DFT results

crystal, system, method, remark, Arrhenius E_a of the reaction from the adsorbed state at 250 °C [eV], decadic logarithm of the rate coefficient in s⁻¹ for reaction out of the adsorbed state at 250 °C, log10(k_rev/s⁻¹) at 250 °C, log10 of the reaction probability per impingement at T = 250 °C
non-crystalline SiO2 with 4.1 surface OH groups per square nanometer, "reaction [C4H9O3P]H* + RuO4 → [C4H9O3P]ORuO2(OH)* at a full inhibitor layer of butylphosphonic acid (bound by BuPO3H2 + OH* → PC4H10O3* + H2O; 3.4 per nm²), 1.45 nm² cell, gas at 10 Pa", transition-state theory on rev-vdW-DF2//r2SCAN+rVV10, not checked against measurements; one patch of a glass that a learned potential made; the slab has a lower form; with estimated vibrations, 0.94, 3.1, -1.3, -9.2